Computed values

[LAK on r2SCAN geometries] non-crystalline In-Ga oxide of metal composition In:Ga = 1:2, In atom (neighbours O at 2.06, 2.15, 2.18, 2.19, 2.20 and 2.29 Å; nearest metal Ga at 3.00 Å; 3.15 Å from the defect) at interstitial H (charge +1; as a hydroxyl; nearest metals Ga at 2.5 Å, Ga at 2.6 Å, Ga at 2.8 Å, Ga at 2.9 Å and In at 3.1 Å) (remark: such values missed their lab check, which had only other elements; a learned potential made the glass; includes a lasting rearrangement of the glass): ¹¹⁵In C_Q = 197 MHz, asymmetry η_Q of the quadrupole coupling tensor = 0.50
[DLPNO-CCSD(T)/CBS//B3LYP-D4 plus ωB97M-V/SMD solvation] Si-O bond-breaking step in wet etching of SiO₂ (modeled by the Si(OH)₂F-OSiH₃ cluster) by liquid water, 1 further explicit water, in pure water, associative path (remark: this method missed its lab check; in ωB97M-V/SMD it lies below a neighboring minimum, so is no barrier from that side): TS3 free energy vs. free reactants (Si-O bond rupture, 25 °C) = 57.7 kJ mol⁻¹
[r2SCAN with semicore states] In-Ga-Zn oxide (amorphous, 2:1:2 metal atomic ratio), O atom (bonded to 1 Ga and 3 Zn at 1.89 to 2.22 Å), defect-free, quenched sample 6 (remark: such values missed their lab check; a learned potential made the glass): C_Q(¹⁷O) = -2.02 MHz
[r2SCAN molecular dynamics] bare (100) face of Si with tilted dimers in p(2×2) periodicity, one impact of a neutral 12 eV H atom, incident along the normal, on a line that passes 1.79 Å from Si at the top and 0.84 Å from Si 1.4 Å below the top, slab at 0 K, depths below the host's highest atom, negative above it (remark: one trajectory, not a mean): net potential-energy increase ΔE_p after 7.4 fs = 2.40 eV, net potential-energy increase ΔE_p after 8 fs = 1.44 eV, net potential-energy increase ΔE_p after 17.2 fs = -0.32 eV, net potential-energy increase ΔE_p after 26.5 fs = 0.02 eV, net potential-energy increase ΔE_p after 34.7 fs = 0.59 eV, net potential-energy increase ΔE_p after 44.3 fs = 0.39 eV
[PBEsol on r2SCAN geometries] W(110)/m-HfO₂(010)/W(110) stack with 5.6 extra O atoms per nm², interstitial O (1.3 Å outside the electrode's outer plane; nearest its centre are O at 0.0 Å, W at 2.1 Å and W at 2.1 Å) in a stack (remark: atoms' shifts narrowly missed their lab check; one small model of the interface): defect-induced initial-state W 4f core-level shift for one atom 3.6 Å from the defect center = 0.07 eV, defect-induced initial-state O 1s core-level shift for one atom 3.6 Å from the defect center = -0.07 eV, defect-induced initial-state O 1s core-level shift for one atom 3.8 Å from the defect center = 0.21 eV
[LAK ΔSCF on r2SCAN geometries] non-crystalline In-Ga oxide of metal composition In:Ga = 3:1, In atom (with a share of the trapped electrons; neighbours O at 2.12, 2.14, 2.17, 2.23 and 2.24 Å; nearest metal In at 2.95 Å; 2.17 Å from the defect) at an O vacancy with one H 2.6 Å away (charge -1; as H on metal; the missing O was bonded to 3 In; the metals nearest to the vacant site are In at 1.6 Å, In at 2.2 Å, In at 2.5 Å, In at 2.8 Å and Ga at 3.0 Å) (remark: not checked against measurements; a learned potential made the glass; it may ionize in a larger cell; metals trap two of the electrons, and in HSE06 such forms are almost never as stable as charge +1; without the cell's charged background, about 0.2 eV higher per unit of positive charge): XPS chemical shift ΔE_b of the In 3d level relative to its mean in the defect-free film = -0.44 eV
[r2SCAN on HSE06 geometries] sapphire (alumina), Ge-Ca pair (Ge_Al–Ca_Al), charge +2, spin 1, about C1 symmetry, nucleus: O with 4 Al at 1.88 to 2.15 Å and 1 O at 2.13 Å, 7.14 Å from the atom with the most spin (remark: in a test radical the isotropic part was over 25% off the all-electron value): a_iso(¹⁷O) = -38.2 MHz, anisotropic part b of the ¹⁷O hyperfine interaction (A∥ = a_iso + 2b) = -36.3 MHz
[r2SCAN+rVV10] H/Ge(111) at a coverage of one H on every top-layer Ge atom, etch step (*Ge)SiBr3 + HF(g) → *GeH + SiBr3F(g) (HF breaking the last Si-Ge back bond), 1.25 nm² cell (remark: its k-points omit Γ, so the gap may be too wide): position of the slab's highest filled level prior to reaction, with the vacuum level set to zero = -4.95 eV, lowest unoccupied orbital energy of the initial slab on the absolute vacuum scale = -3.46 eV, top of the slab's occupied states relative to vacuum at the end of the step, with any evolved gas removed = -4.69 eV
[HSE06-D3(BJ)//r2SCAN+rVV10] fluorinated monoclinic HfO2(-111), with 18.3 F per nm², ligand transfer F* + AlCl3 → Cl* + AlFCl2, which hands Cl to a top Hf atom (originally bonded to 5 F and 3 O), 1.31 nm² cell (remark: not checked against measurements; the starting site has a lower form; the surface is metastable, as it has a lower form): energy of the lowest-energy bound state located relative to the separated reactants = -1.89 eV
[r²SCAN] RuAl (ruthenium aluminide) (Pm-3m, No. 221), Ga diffusion via vacancies, on Al's site, paired with a vacancy of Al (remark: a structure wasn't relaxed in its final electronic state): Bader atomic charge of gallium in the transition-state configuration = 0.42 e, m_Ga at the TS = 0 μ_B, relaxation volume at the saddle point = 1.8 Å³, shortest Ga-Ru interatomic distance at the saddle point = 2.56 Å, shortest Ga-Al interatomic distance at the saddle point = 2.95 Å
[ωB97M-V/SMD//B3LYP-D4] Si–N bond-breaking reaction between HF and SiF₃-NHSiF₃ (silicon nitride in the cluster approximation) under aqueous conditions, 3 further explicit waters, etchant at 1 mol/L, associative path (remark: this method missed its lab check): electronic energy of the pre-reaction complex with respect to the separated reactants = -31.2 kJ mol⁻¹, relative electronic energy of TS1 (Si–F formation and 2 H transfers, separated reactants taken as zero) = -29.0 kJ mol⁻¹, relative electronic energy of the first intermediate (adduct, separated reactants = 0) = -85.2 kJ mol⁻¹, ΔE‡_elec (separated reactants → TS2, Si–O bond formation) = -49.2 kJ mol⁻¹, E_elec rel. to isolated reactants (2nd intermediate, adduct) = -62.5 kJ mol⁻¹, electronic energy of the third transition state (hydrogen transfer) with respect to the separated reactants = -63.8 kJ mol⁻¹
[r2SCAN-D4/SMD//B3LYP-D4] In–As bond oxidation in In(OH)₂(H₂O)-AsH₂ (InAs cluster model) by aqueous H₂O₂, 4 further explicit waters, etchant at 1 mol/L, an alternative to the lowest path found, multistep oxidation (remark: this method missed its lab check; the metal has fewer neighbors than in many solids, so may react far more easily than its film; the metal may hold too few waters; ωB97M-V's barriers on metals are below measured ones): Gibbs energy of activation at 25 °C taken as the largest increase from the reactants or any preceding minimum = 68.6 kJ mol⁻¹
[r2SCAN-D4//ωB97X-D3(BJ)] pre-reaction complex of the gas-phase protolysis IrCl₃ + HCOOH → Ir(HCOO)Cl₂ + HCl, triplet (remark: not checked against measurements; strong spin-orbit coupling is left out): ΔH(298 K) relative to separated reactants = -113.6 kJ mol⁻¹
[r2SCAN+rVV10] AlN:Zn,Ge (4.17 and 4.17 cat%, respectively), layered hexagonal structure with the layers fixed flat, stress-free, one quasi-random Al44Zn2Ge2N48 cell: effective coordination number (ECN) of N = 4.6, average bond length l_av of N = 1.946 Å
[LDA] Ba/Hf co-doped SrTiO₃ perovskite (2 Ba replacing Sr and 2 Hf replacing Ti per 8 f.u.), one quasi-random cell, stress-free, space group Cc, pseudocubic axes a ≤ b ≤ c (remark: the same calculation in PBEsol on the r2SCAN+rVV10 structure missed its lab check): optical relative permittivity parallel to a = 5.69, high-frequency relative permittivity ε_∞ in the b direction = 5.69, high-frequency relative permittivity parallel to the c axis = 5.49
[r2SCAN ΔSCF on r2SCAN+rVV10 geometries] clean (101) face of TiO₂ in the anatase structure, Cl atom (bonded to 3 F, and to O of the surface) of intact adsorbed ClF3, coverage 0.86 per nm² (remark: not checked against measurements; at best metastable, as a reacted form is lower; less sure, as electrons probably drifted into a level that the hole pulls down): Cl 2p3/2 binding energy shift relative to Cl bonded to 3 F in gas-phase ClF₃ = -3.31 eV, final-state contribution to the Cl 2p3/2 core-level shift relative to Cl bonded to 3 F in gas-phase ClF₃ = -2.90 eV